PBEsol ΔSCF on r2SCAN+rVV10 geometries gives a surface Ga atom (bonded to 4 O, and to O of the adsorbate; 1.9 Å below the adsorbate-free surface's top heavy atom) beside the adsorbed product of the step OH* + MeOH → OMe* + H2O on hydroxylated β-Ga2O3(010), with 5.8 terminal OH and 5.8 bridging OH per nm² (coverage 0.73 per nm²) (remark: its lab check passed, but had no case like this; its calibration, in a metal, may not carry over; the product may have lower forms) a core-level Ga 2p3/2 binding energy (from the vacuum level of the adsorbate-free surface, calibrated to one measured line) of 1122.31 eV. PBEsol ΔSCF on r2SCAN+rVV10 geometries predicts that a surface Ga atom (bonded to 3 N, and to N of the adsorbate; level with the adsorbate-free surface's top heavy atom) beside intact adsorbed SiH3(NiPr2) on pristine GaN (10-10) facet (at a coverage of 1.01/nm²) (remark: its lab check passed, but had no case like this; its calibration, in a metal, may not carry over; at best metastable, as a reacted form is lower) has a core-level Ga 2p3/2 binding energy (from the vacuum level of the adsorbate-free surface, calibrated to one measured line) of 1121.84 eV.